Calculated properties

* NH$_{2}$ adsorbed on OH-terminated amorphous SiO$_{2}$ (4.1 OH nm⁻²), coverage 0.69 per nm², intact: ωB97M-V//r2SCAN+rVV10 (remark: the same calculation in r2SCAN+rVV10 missed its lab check; one small patch, and a learned potential made the glass; the surface is metastable, as it has a lower form) adsorption energy E$_{ads}$ (negative = exothermic) -0.68 eV
* amorphous InGaZnO4 with 6.9 OH per nm², reaction O-H* + HfCl4 → O-HfCl3* + HCl at a full inhibitor layer of aniline (bound by aniline + OH* → C6H6N* + H2O; 4.3 per nm²), less one molecule per cell,, 1.16 nm² cell: HSE06-D3(BJ)//r2SCAN+rVV10 (remark: not checked against measurements; from a constrained structure, not a true saddle; one patch of a glass that a learned potential made; the slab has a lower form) transition-state energy relative to the separated reactants -0.29 eV, energy barrier with respect to the adsorbed state 1.09 eV, shift of the transition-state energy by the inhibitor, inhibited less uninhibited surface, each at its best site 1.60 eV